Simulation summary

Q: What does PET-OMAD-S (machine-learned potential) give for a neutral Pb interstitial in PbCl2 in Fm-3m (24-atom cell, Pb-rich) (remark: doubtful: it includes the strain energy of another functional's geometry)?
A: The E_f is 2.09 eV.

Task: estimate the r2SCAN result for a (111)-oriented surface of SnZr3 in Pm-3m, No. 221 (slab thickness = 7.6 Å).
Answer: surface energy γ 1.47 J m-2

Task: estimate the LDA result for N substituting for O (4-fold site) in Ti3O4 in I4/mmm (1 in 20) (remark: doubtful: it includes the strain energy of another functional's geometry).
Answer: energy of substitution 2.15 eV

Q: What does r2SCAN give for C substituting for N in a sheet of ZrNCl (1 in 8)?
A: The unit cell dimension a is 3.544 Å, the b-axis lattice constant is 4.147 Å, the thickness d from the bottommost to the topmost atom is 5.667 Å, the ⟨dNN⟩ (dopant site, 4-fold coordination) is 2.173 Å and the change in the in-plane area per atom is 0.550 %.